First-principles data

PBEsol predicts that Mg6Zn2S3O2SeTe2 (Pmm2) (remark: doubtful: the cell and its end members may not have kept one structure) has an enthalpy of mixing ΔH_mix from the Pmm2 end members Zn8S3O2SeTe2 and Mg8S3O2SeTe2 of 53.94 meV atom⁻¹.